Calculated properties

Calculations on Ti2LuS4I (P4/mmm) with SevenNet-l3i5 (machine-learned potential) yield a mean atomic volume of 26 A^3/atom. Calculations on ordered Al0.75In0.25N (P-43m) with SevenNet-l3i5 (machine-learned potential) yield a mean atomic volume of 12 A^3/atom.